formula  space group  functional  result
DyCo(CN)6  P6_3/mmc, no. 194  r2SCAN  zz component of the Co electric-field-gradient tensor in its principal axis system -0.171 ×10²¹ V/m²; asymmetry parameter of the electric field gradient at Co 0.00; magnitude of e²qQ/h at the Co site 1.74 MHz; highest nuclear quadrupole resonance frequency of cobalt 0.373 MHz; zz component of the C electric-field-gradient tensor in its principal axis system -5.66 ×10²¹ V/m²; asymmetry parameter of the electric field gradient at C 0.05
ordered Sr0.5Ca0.5MgAu2  R-3m, no. 166  r2SCAN  zz component of the Sr electric-field-gradient tensor in its principal axis system -4.31 ×10²¹ V/m²; asymmetry parameter of the electric field gradient at Sr 0.00; magnitude of e²qQ/h at the Sr site 31.8 MHz; highest nuclear quadrupole resonance frequency of strontium 5.29 MHz; zz component of the Ca electric-field-gradient tensor in its principal axis system -1.71 ×10²¹ V/m²; asymmetry parameter of the electric field gradient at Ca 0.00
Cs2LiTlBi2  Ibam, no. 72  r2SCAN+rVV10  zz component of the Cs electric-field-gradient tensor in its principal axis system -2.07 ×10²¹ V/m²; asymmetry parameter of the electric field gradient at Cs 0.29; magnitude of e²qQ/h at the Cs site 0.171 MHz; highest nuclear quadrupole resonance frequency of cesium 0.036 MHz; zz component of the Li electric-field-gradient tensor in its principal axis system -0.06 ×10²¹ V/m²; asymmetry parameter of the electric field gradient at Li 0.33
V6PtSb  Pm-3, no. 200  r2SCAN  zz component of the V electric-field-gradient tensor in its principal axis system 3.31 ×10²¹ V/m²; asymmetry parameter of the electric field gradient at V 0.03; magnitude of e²qQ/h at the V site 4.17 MHz; highest nuclear quadrupole resonance frequency of vanadium 0.893 MHz; zz component of the Sb electric-field-gradient tensor in its principal axis system 0.96 ×10²¹ V/m²; asymmetry parameter of the electric field gradient at Sb 0.08
Ti2Co5AlB2  P4/mbm, no. 127  r2SCAN  zz component of the Ti electric-field-gradient tensor in its principal axis system 1.78 ×10²¹ V/m²; asymmetry parameter of the electric field gradient at Ti 0.42; magnitude of e²qQ/h at the Ti site 10.6 MHz; highest nuclear quadrupole resonance frequency of titanium 2.23 MHz; zz component of the Al electric-field-gradient tensor in its principal axis system 0.53 ×10²¹ V/m²; asymmetry parameter of the electric field gradient at Al 0.00
Sc3Co2Si2  Pbcm  r2SCAN  zz component of the Co electric-field-gradient tensor in its principal axis system 4.86 ×10²¹ V/m²; asymmetry parameter of the electric field gradient at Co 0.35; magnitude of e²qQ/h at the Co site 49.4 MHz; highest nuclear quadrupole resonance frequency of cobalt 10.4 MHz
CsPbPuCl6  C2, no. 5  r2SCAN+U  zz component of the Cs electric-field-gradient tensor in its principal axis system -1.48 ×10²¹ V/m²; asymmetry parameter of the electric field gradient at Cs 0.41; magnitude of e²qQ/h at the Cs site 0.123 MHz; highest nuclear quadrupole resonance frequency of cesium 0.026 MHz; zz component of the Pb electric-field-gradient tensor in its principal axis system 3.60 ×10²¹ V/m²; asymmetry parameter of the electric field gradient at Pb 0.31
Ba7Tl3O2  Cmmm  r2SCAN  zz component of the O electric-field-gradient tensor in its principal axis system -0.43 ×10²¹ V/m²; asymmetry parameter of the electric field gradient at O 0.57; magnitude of e²qQ/h at the O site 0.267 MHz; highest nuclear quadrupole resonance frequency of oxygen 0.076 MHz
LiTlSnSe2  C2/m, no. 12  r2SCAN+rVV10  zz component of the Sn electric-field-gradient tensor in its principal axis system -12.5 ×10²¹ V/m²; asymmetry parameter of the electric field gradient at Sn 0.13
Tb5NiPb3  P6_3/mcm, no. 193  r2SCAN  zz component of the Ni electric-field-gradient tensor in its principal axis system -2.12 ×10²¹ V/m²; asymmetry parameter of the electric field gradient at Ni 0.00; magnitude of e²qQ/h at the Ni site 8.31 MHz; highest nuclear quadrupole resonance frequency of nickel 4.15 MHz; zz component of the Pb electric-field-gradient tensor in its principal axis system 29.9 ×10²¹ V/m²; asymmetry parameter of the electric field gradient at Pb 0.31
C19H18O  C2, no. 5  r2SCAN+rVV10  zz component of the O electric-field-gradient tensor in its principal axis system -17.5 ×10²¹ V/m²; asymmetry parameter of the electric field gradient at O 0.15; magnitude of e²qQ/h at the O site 10.8 MHz; highest nuclear quadrupole resonance frequency of oxygen 3.23 MHz
orthorhombic Sr2Ge  -  r2SCAN  zz component of the Ge electric-field-gradient tensor in its principal axis system 0.84 ×10²¹ V/m²; asymmetry parameter of the electric field gradient at Ge 0.38; magnitude of e²qQ/h at the Ge site 3.99 MHz; highest nuclear quadrupole resonance frequency of germanium 0.658 MHz